DFT results

| compound | space group | case | theory | remark | result |
|---|---|---|---|---|---|
| cubic scandium sesquioxide | No. 206 | Al-vacancy pair (Al_Sc–v_Sc), charge 0, C1 symmetry, atom: the defect's Al, with 5 O as neighbours | DFT-r2SCAN | - | Einstein frequency along the stiffest axis (all other atoms fixed) 477 cm⁻¹; middle principal Einstein frequency of the atom with the rest of the lattice held fixed 449 cm⁻¹; lowest vibrational wavenumber from the single-atom partial Hessian (all other atoms frozen) 350 cm⁻¹ |
| hexagonal boron nitride | - | Al-C pair (Al_B–C_B), at the measured lattice, charge +1, C1 symmetry, atom: the defect's C, with 3 N as neighbours | RPBE | - | Einstein frequency along the stiffest axis (all other atoms fixed) 1248 cm⁻¹ |
| 4H-carborundum | - | P-Ti pair (P_C–Ti_Si), 4H polytype, charge 0, Cs but nearly C3v symmetry, atom: the defect's P, with 3 Si and 1 Ti as neighbours | RPBE at r2SCAN's lattice | - | Einstein frequency along the stiffest axis (all other atoms fixed) 446 cm⁻¹ |
| sapphire (aluminum(III) oxide) | - | interstitial Al (Al_i), charge -1, C1 symmetry, atom: the defect's Al, with 3 O and 2 Al as neighbours | DFT-r2SCAN | the structure may be metastable in r2SCAN | Einstein frequency along the stiffest axis (all other atoms fixed) 531 cm⁻¹; middle principal Einstein frequency of the atom with the rest of the lattice held fixed 453 cm⁻¹; lowest vibrational wavenumber from the single-atom partial Hessian (all other atoms frozen) 427 cm⁻¹ |
| CuAu-I ordered InGaAs2 | No. 115 | Be-H pair (Be_Ga–H_i), In and Ga in alternate (001) planes (the real alloy is mostly random), charge 0, Cs symmetry, atom: the defect's H, with 1 As and 1 Be as neighbours | DFT-r2SCAN | the cell may be too small | Einstein frequency along the stiffest axis (all other atoms fixed) 2025 cm⁻¹; middle principal Einstein frequency of the atom with the rest of the lattice held fixed 489 cm⁻¹; lowest vibrational wavenumber from the single-atom partial Hessian (all other atoms frozen) 412 cm⁻¹ |
| wurtzite aluminium nitride | - | C-vacancy pair (C_N–v_N), charge 0, Cs symmetry, atom: the defect's C, with 4 Al as neighbours | DFT-r2SCAN | - | Einstein frequency along the stiffest axis (all other atoms fixed) 809 cm⁻¹; middle principal Einstein frequency of the atom with the rest of the lattice held fixed 776 cm⁻¹; lowest vibrational wavenumber from the single-atom partial Hessian (all other atoms frozen) 659 cm⁻¹ |
| wurtzite gallium mononitride | No. 186 | F-In pair (F_N–In_Ga), charge +2, Cs symmetry, atom: the defect's F, with 3 Ga and 1 In as neighbours | DFT-r2SCAN | - | Einstein frequency along the stiffest axis (all other atoms fixed) 298 cm⁻¹; middle principal Einstein frequency of the atom with the rest of the lattice held fixed 237 cm⁻¹; lowest vibrational wavenumber from the single-atom partial Hessian (all other atoms frozen) 227 cm⁻¹; Einstein wavenumber ν̃_E in the stiffest direction with the remaining atoms held fixed (supercell of 72 sites, one k-point) 300 cm⁻¹ |
| diamond (carbon) | - | F on a lattice site (F_C), charge -1, C3v symmetry, atom: the defect's F, with 1 C as neighbours | PBEsol at r2SCAN's lattice | - | Einstein frequency along the stiffest axis (all other atoms fixed) 780 cm⁻¹ |
| HfZrO4 | Pc | Si on Hf's site next to a vacancy of O, polar orthorhombic phase, Hf and Zr in alternate (001) planes, charge -2, at a 3-fold site of O, C1 symmetry, atom: the defect's Si, with 2 O, 1 Zr and 1 Hf as neighbours | PBEsol at r2SCAN's lattice | - | Einstein frequency along the stiffest axis (all other atoms fixed) 450 cm⁻¹ |
| HfO2 (hafnium(IV) oxide) | No. 29 | Sr-H pair (Sr_Hf–H_i), charge -3, C1 symmetry, atom: the defect's H, with 2 Hf, 4 O and 1 Sr as neighbours | DFT-r2SCAN | - | Einstein frequency along the stiffest axis (all other atoms fixed) 1473 cm⁻¹; middle principal Einstein frequency of the atom with the rest of the lattice held fixed 1271 cm⁻¹; lowest vibrational wavenumber from the single-atom partial Hessian (all other atoms frozen) 1117 cm⁻¹ |
| monoclinic zirconium(IV) oxide | - | Ge-Si pair (Ge_Zr–Si_Zr), charge -2, C1 symmetry, atom: the defect's Si, with 4 O as neighbours | DFT-r2SCAN | the structure may be metastable in r2SCAN | Einstein frequency along the stiffest axis (all other atoms fixed) 684 cm⁻¹; middle principal Einstein frequency of the atom with the rest of the lattice held fixed 636 cm⁻¹; lowest vibrational wavenumber from the single-atom partial Hessian (all other atoms frozen) 544 cm⁻¹ |